Calculated properties

* Al₆C₃N₂ (R-3m), Nb atom occupying an Al lattice site (next to 1 N), on 1 of 24 sublattice sites: mBEEF total spin magnetic moment of the cell 1.909 μ_B, maximum spin magnetic moment on a single atom 1.068 μ_B
* SrMg5 (P6/mmm): PET-OMat-S (machine-learned potential) formation energy from the elements -0.05 eV/atom
* ZnIn₂S₄ (zinc thioindate) (R3m), two-dimensional crystal, 1L: HSE06+D3(BJ) (remark: doubtful) electron affinity (EA) 3.90 eV
* ordered SrSe₀.₂₅Te₀.₇₅ (Cmmm): LAK cell volume per atom 37.1 A^3/atom
* ordered GaP₀.₁₂₅As₀.₈₇₅ (R3), Al atom occupying a Ga lattice site (site 2 of 4), on 1 of 16 sublattice sites: r²SCAN lattice constant a 9.794 Å, c-axis lattice parameter 12.01 Å, mean dopant-site bond length (CN = 4) 2.485 Å, volume change per atom 0.027 %
* Bi₂Ge₃O₉ (P6₃/m), Ir atom occupying a Bi lattice site, on 1 of 4 sublattice sites: PBEsol ΔE_sub 4.87 eV
* RhPt2CuNi4 (I4/mmm): HISS near-Fermi-level density of states (DOS, window half-width ≈ 0.4 eV) 0.369 states/eV per atom, electron spin polarization in an energy window around EF -33.26 %, maximum spin magnetic moment on a single atom 0.960 μ_B
* Pd₄Ag (R-3m), neutral Pd vacancy defect (next to 3 Ag and 9 Pd), simulation box of 35 atoms: HSE06 near-Fermi-level density of states (DOS, window half-width ≈ 0.4 eV) 0.963 states/eV per atom
* RbVBr₃ (P6₃/mmc), (10-10) surface plane, 6.3-Å-thick slab: r²SCAN electron affinity (EA) 1.88 eV
* D022 tantalum trialuminide, In atom occupying an Al lattice site (site 2 of 2), on 1 of 27 sublattice sites: vdW-DF2 (remark: doubtful: it includes the strain energy of another functional's geometry) ΔE_sub 1.68 eV
* Ag₂AuGaF₆ (C2/m), (010) surface plane, 17.1-Å-thick slab: PBEsol electron affinity (EA) 5.15 eV
* Co2Pt (I4/mmm), neutral Co vacancy, 27-atom cell, Pt-rich: LDA (remark: doubtful: it includes the strain energy of another functional's geometry) energy of formation 1.91 eV
* La₃CoBi (I4/mcm), (100) surface plane, 11.2-Å-thick slab: r²SCAN near-Fermi-level density of states (DOS, window half-width ≈ 0.2 eV) 0.730 states/eV per atom
* Ba5Ga (P4/mmm): rVV10 compression modulus 12 GPa
* CaBi₂O₄ (C2/m), (001) surface plane, 6.1-Å-thick slab: HSE03 calculated Eg 3.25 eV
* Fe₃Co₃Ni (R3m), (11-20) surface plane, 4.9-Å-thick slab: PBEsol WF 4.37 eV
* LaRh₂P₂ (P3₂21), neutral P-on-Rh antisite (site 2 of 2), relative to the pure elements, supercell of 30 atoms: PBEsol energy of formation 2.22 eV
* BeCdSe2 (P-4m2), neutral Be vacancy, 32-atom cell: r²SCAN mean outward relaxation of the nearest neighbours around the defect 0.056 Å, greatest distance moved by any host atom 0.107 Å
* Pd₂Au₃Sn₂ (C2/m): r²SCAN minimum distance between any two atoms 2.696 Å
* Ti3CoS6 (R-3), neutral Ti vacancy (site 1 of 2), 30-atom cell: mTASK maximum spin magnetic moment on a single atom 2.078 μ_B
* CaY2SnN (P4/mmm), neutral Ca-on-Y antisite, 30-atom cell: HSE06 near-Fermi-level density of states (DOS, window half-width ≈ 0.4 eV) 0.314 states/eV per atom
* ordered Cd₀.₅Hg₀.₅S (Pna2₁), (100) surface plane, 14.3-Å-thick slab: r²SCAN electron affinity (EA) 4.80 eV
* TiMoS₂Se₂ (P3m1), neutral Mo vacancy defect, simulation box of 24 atoms: r2SCAN+D3(BJ) (remark: doubtful: the cell, or its vacuum, may be too small for this result) near-Fermi-level density of states (DOS, window half-width ≈ 0.4 eV) 0.429 states/eV per atom
* Hf4AuGaN2 (P-6m2), Al substituting for Ga, 1 in 4: HSE06 ΔE_sub 0.21 eV
* MgYAlGe₂ (P3m1), (11-20) surface plane, 8.5-Å-thick slab: r2SCAN+SOC electron affinity (EA) 3.61 eV
* WCu6Ni (P4/mmm): MACE-MPA-0 (machine-learned potential) cell volume per atom 12.3 A^3/atom
* ε-titanium(II) oxide, Ge atom occupying a Ti lattice site (6-fold site), on 1 of 18 sublattice sites: GFN1-xTB (tight binding) near-Fermi-level density of states (DOS, window half-width ≈ 0.4 eV) 1.308 states/eV per atom
* Pt₂Pd₁₀AsP (I4/mmm): PBEsol formation energy from the elements -0.25 eV/atom
* SrCaNiZn (R3m): MS0 (remark: doubtful) ⟨vF⟩ 4.392 10⁵ m/s
* L12 PdCu3 (Pm-3m), Ir substituting for Cu, 1 in 24: r2SCAN+D3(BJ)-ATM near-Fermi-level density of states (DOS, window half-width ≈ 0.4 eV) 0.403 states/eV per atom
* Ga₂Al₃As₄Sb (Imm2), (010) surface plane, 8.2-Å-thick slab: HSE06 mean nearest-neighbor separation 2.461 Å, film thickness (nucleus to nucleus) 7.096 Å, minimum distance between any two atoms 2.425 Å
* In9GaSnPb (Pmm2): PBEsol average distance from Pb to its 12 nearest neighbors 3.374 Å